{"formula": "orthorhombic TiMoGe", "sg": "#59", "xc": "r²SCAN", "reflectance (λ = 450 nm) [%]": 55, "reflectance (λ = 550 nm) [%]": 53, "reflectance (λ = 633 nm) [%]": 54, "reflectance (λ = 650 nm) [%]": 55}
{"formula": "BaSrSb", "sg": "F-43m", "xc": "r²SCAN+rVV10", "reflectance (λ = 450 nm) [%]": 33, "reflectance (λ = 550 nm) [%]": 24, "reflectance (λ = 633 nm) [%]": 21, "reflectance (λ = 650 nm) [%]": 20}
{"formula": "monoclinic Sc₄Ni₂Zn₅", "sg": "#10", "xc": "r²SCAN", "reflectance (λ = 450 nm) [%]": 49, "reflectance (λ = 550 nm) [%]": 52, "reflectance (λ = 633 nm) [%]": 61, "reflectance (λ = 650 nm) [%]": 61}
{"formula": "Nb4AgGaC2", "sg": "P-6m2", "xc": "r²SCAN", "reflectance (λ = 450 nm) [%]": 48, "reflectance (λ = 550 nm) [%]": 46, "reflectance (λ = 633 nm) [%]": 49, "reflectance (λ = 650 nm) [%]": 50}